Simulation summary

[DFT (r2SCAN)] amorphous 1:1:2 indium-gallium-zinc oxide, In atom (neighbours O at 2.02, 2.08, 2.11, 2.14 and 2.57 Å; nearest metal Zn at 3.06 Å; 5.0 Å from the defect) at an O vacancy (charge +1; the missing O was bonded to 2 In and 1 Ga; nearest metals In at 2.1 Å, Ga at 2.5 Å, In at 2.6 Å, Zn at 3.1 Å and In at 4.0 Å) (remark: a learned potential made the glass; this form is never the stable one in HSE06): local s spin magnetization inside the PAW sphere = 0.002 electrons, l = 1 projected spin population in the atom's PAW augmentation sphere = 0.000 electrons, net spin of d character in the atom's projector augmented-wave sphere = 0.000 electrons
[CCSD(T)//ωB97X-D3(BJ)] dissociative ionization of gas-phase H2NO by electron impact to give HNO⁺ + H + 2e⁻ (remark: not checked against measurements): thermochemical threshold at 0 K = 12.75 eV
[LAK on r2SCAN geometries] reduced-density amorphous InGaZnO4 (ρ = 5.24 g cm⁻³), In atom (bonded to 6 O; 3.42 Å from the defect) at interstitial H (charge -1; as H on metal; nearest metals Ga at 1.6 Å, In at 2.7 Å, Ga at 2.7 Å, Ga at 2.9 Å and Zn at 2.9 Å) (remark: such values missed their lab check, which had only other elements; a learned potential made the glass; usually not the lowest form at this charge; the sign means little, as η is near 1): indium-115 quadrupolar coupling C_Q = 246 MHz
[ωB97M(2) with measured sublimation enthalpies] the reaction 2 Zn(C2H5)2(g) + MoO2F2(g) → Mo(s) + 2 Zn(C2H5)F(g) + C2H4(g) + 2 CO(g) + 3 H2(g) (remark: the same calculation in ωB97M-V missed its lab check): enthalpy of reaction at 298 K = 2.47 eV
[rev-vdW-DF2] the reaction AlH(CH3)2I* + Cu* → AlH(CH3)I* + Cu(CH3)* on Al-terminated θ-CuAl2(001) (remark: this method missed its lab check; the surface itself rearranges; the saddle is only one stage's, and another may be higher; DFT didn't follow the whole path): E_act vs. separately adsorbed reactants = 0.55 eV
[ωB97X-D3(BJ)] gaseous SiH2=NH⁺, doublet, cation of: silanimine: ZPVE = 0.770 eV, lowest vibrational frequency in the harmonic approximation = 341 cm^-1, largest harmonic wavenumber = 3640 cm^-1
[RPBE] Ru(0001)/bcc Ta(110) CSL heterointerface containing H, area per solute 0.76 nm², surface cell ratio 6:5, relative rotation 19.5°, residual Ta strain 0.2% / -1.8% (remark: not checked against measurements; an idealized interface, with no sites tried inside the Ta): lowest segregation energy, referenced to an interstitial site in bulk Ru (negative values favour segregation) = -0.54 eV
[r2SCAN ΔSCF on r2SCAN+rVV10 geometries] α-cristobalite SiO2(101) with 4.9 single silanols per nm², Hf atom (in Cl2HfO; bonded to O and 2 Cl, and to 2 O of the surface) of the adsorbed product of the step O-HfCl3* + O → O-HfOCl2* + Cl (earlier: HfCl4 binds at O-H and loses Cl as HCl), coverage 0.61 per nm² (remark: its lab check passed, but had no case like this; its calibration, in a metal, may not carry over; the product may have lower forms; less sure, as electrons probably drifted into a level that the hole pulls down; less sure for a transition metal in a compound): hafnium 4f7/2 ionisation energy referred to the adsorbate-free surface's vacuum level after calibration against a single measured line = 23.09 eV
[DFT (r2SCAN)] alpha-Al2O3, complex formed by substitutional N on the O site and a missing O atom, net charge +3 e: average net Bader charge of 2 aluminum atoms at a distance of 3.1 Å from the defect centre = 2.48 e, average net Bader charge of 4 oxygen atoms at a distance of 3.5 Å from the defect centre = -1.67 e
[a mean-field microkinetic model on RPBE//rev-vdW-DF2 (worse than guessing on published processes)] thermal ALD of NbSi2 on Si-terminated NbSi2(10-12) from NbCl5, then SiCl4, then H2, doses: 10 Pa for 2 s then 100 Pa for 10 s then 100 Pa for 10 s, with 5 s purges (remark: this model missed its lab check; some by-products' volatility is assumed; saturation is unsure, as dense layers rebuild the surface; etching; that may be false, as this functional puts deposition too far uphill): net growth per cycle (GPC) of Nb at 200 °C = -0.17 atoms/nm², net growth per cycle (GPC) of Si at 200 °C = -0.34 atoms/nm², net growth per cycle (GPC) of Nb at 300 °C = -0.48 atoms/nm², net growth per cycle (GPC) of Si at 300 °C = -0.98 atoms/nm², net growth per cycle (GPC) of Nb at 400 °C = -0.58 atoms/nm², net growth per cycle (GPC) of Si at 400 °C = -1.2 atoms/nm²
[r2SCAN+rVV10] a free-standing (100) film of 8 cation layers cut from polar orthorhombic (Pca21) HfO2, polar axis c, with 2 × (O replaced by 2 F) on each face per 25 Å² cell (remark: not checked against measurements): surface stress f along the 5.01 Å cell axis (f > 0 for tension) = 0.41 N/m, surface stress ⊥ 5.01 Å cell edge (+ tensile, − compressive) = -0.57 N/m, surface shear stress magnitude along the 5.01 Å cell vector = 0.73 N/m
[HSE06 on r2SCAN geometries] AlN (#186), I1 stacking fault on (0001), 3% tensile strain normal to the plane, including the work done against the constant normal stress (remark: not checked against measurements): fault energy per unit area = 80.8 mJ/m²
[r2SCAN+rVV10] otherwise H-passivated Si(110) surface, reaction SiH2CH3* + H* → SiH2* + CH4(g) (elimination from an adsorbed fragment; the group's CH3 leaves with the other site's H) at two bonded surface atoms (Si-SiH2CH3 and Si-H), computational cell spanning 1.25 nm^2 (remark: not checked against measurements): reaction energy (to the separated products, at the best site found) = 1.43 eV
[CCSD(T)//ωB97X-D3(BJ)] the gas-phase dissociative electron attachment e⁻ + NHSiMe3 → SiMe3⁻ + NH, parent molecule: trimethylsilylaminyl radical (remark: not checked against measurements): thermochemical threshold at 0 K = 2.98 eV
[rev-vdW-DF2] CH3C(C)CHC(CH)CH3_ads on ruthenium (0001) (remark: this method missed its lab check): formation energy (reference species: CH4(g), H2(g)) = 4.42 eV
[optB88-vdW//rev-vdW-DF2] the reaction BBB* → B2* + B* on Si-terminated IrSi(011) (axes b < a < c) (remark: the same calculation in rev-vdW-DF2 missed its lab check; the saddle has no imaginary mode on a rigid slab): forward activation barrier from the adsorbed reactant = 0.73 eV